formula & space group & case & theory & remark & result \\
\hline
Hf3TaN4 (hafnium tantalum nitride) & Pmm2, no. 25 & under uniaxial strain of +2.25% in the [100] direction, other dimensions fixed & r2SCAN+D3(BJ)-ATM & - & DOS within ~0.2 eV of E_F 0.307 states/eV per atom; energy difference ΔE with respect to the unstrained lattice 10.03 meV per atom; σ_uniaxial (tensile > 0) 12.27 GPa \\
NbTaSi3C5 & P3m1, no. 156 & at p = 4.5 GPa & HISS+SOC & doubtful: the average over energy may be far from the value at the Fermi level itself, and can even change the other way & DOS within ~0.2 eV of E_F 0.235 states/eV per atom \\
Zr6ZnSn intermetallic & Pm-3, no. 200 & - & LDA & - & DOS within ~0.2 eV of E_F 1.106 states/eV per atom \\
VNi2Al intermetallic & Fm-3m, no. 225 & - & optB88-vdW & - & DOS within ~0.2 eV of E_F 0.957 states/eV per atom; average Fermi velocity 2.296 10⁵ m/s \\
AuSb (gold antimonide) & Cmcm, no. 63 & - & WC & doubtful: it relaxed to a cell whose proportions differ from the given one's by over 8% & DOS within ~0.2 eV of E_F 0.426 states/eV per atom; average Fermi velocity 8.525 10⁵ m/s \\
YbPdAg4 intermetallic & F-43m, no. 216 & - & PBEsol & doubtful & DOS within ~0.2 eV of E_F 1.594 states/eV per atom \\
ZnTi4SiC2 & P-6m2, no. 187 & - & PBEsol & - & DOS within ~0.2 eV of E_F 0.526 states/eV per atom; modulus of rigidity (Hill average) 98.68 GPa; E_Hill 243.3 GPa; C11 304.9 GPa; C12 83.52 GPa; C13 78.57 GPa \\
Sc2NbSi2 (scandium niobium silicide) & P4/mbm, no. 127 & - & r2SCAN+SOC & - & DOS within ~0.2 eV of E_F 0.717 states/eV per atom \\
SrLa2Se3 (strontium lanthanum selenide) & P-3m1, no. 164 & - & HSE06 & - & DOS within ~0.2 eV of E_F 0.268 states/eV per atom; modulus of rigidity (Hill average) 33.09 GPa; E_Hill 84.03 GPa; C11 102.2 GPa; C12 36.51 GPa; C13 44.40 GPa \\
Lu2AuCuGe2 & P3m1 & on the lattice of Y2AuCuGe2 & PBEsol & - & DOS within ~0.2 eV of E_F 0.186 states/eV per atom; Drude plasma energy ħω_p averaged over directions 1.855 eV; in-plane Drude plasma frequency 2.106 eV; mean ρ_0 × λ over crystal directions 67.06 10⁻¹⁶ Ω m²; basal-plane ρλ 54.44 10⁻¹⁶ Ω m² \\
Ta2VMoC4 (tantalum vanadium molybdenum carbide) & R3m, no. 160 & - & r2SCAN+SOC & - & DOS within ~0.2 eV of E_F 0.400 states/eV per atom \\
NbMo intermetallic & Imma, no. 74 & - & HSE06 & - & DOS within ~0.2 eV of E_F 0.491 states/eV per atom; average Fermi velocity 7.519 10⁵ m/s \\
BaCd2AuZn intermetallic & I4mm, no. 107 & - & HISS & - & DOS within ~0.2 eV of E_F 0.530 states/eV per atom \\
L12 Pt3Ti & - & using the HfPt3 cell parameters & r2SCAN & - & DOS within ~0.2 eV of E_F 0.372 states/eV per atom; average Fermi velocity 2.665 10⁵ m/s \\
RhPdZnAl intermetallic & P4mm, no. 99 & - & r2SCAN & - & DOS within ~0.2 eV of E_F 0.291 states/eV per atom; average Fermi velocity 6.252 10⁵ m/s; Drude plasma energy ħω_p averaged over directions 5.503 eV; in-plane Drude plasma frequency 5.867 eV; mean ρ_0 × λ over crystal directions 13.86 10⁻¹⁶ Ω m²; basal-plane ρλ 11.93 10⁻¹⁶ Ω m² \\
AgGaSe2 (silver gallium selenide) & R-3m, no. 166 & using the AgInSe2 cell parameters & rMS-RPBEl & - & DOS within ~0.2 eV of E_F 0.308 states/eV per atom; average Fermi velocity 4.207 10⁵ m/s \\